Simulation summary

r²SCAN predicts that SrSc4S6 (space group Cmcm) has a real part of the relative permittivity at 633 nm of 3.2 and an imaginary relative permittivity (2nk) at 633 nm of 1.4.

r²SCAN predicts that Nb₂CuZn (space group P4/mmm, No. 123) has a real part of the relative permittivity at 633 nm of 2.2 and an imaginary relative permittivity (2nk) at 633 nm of 18.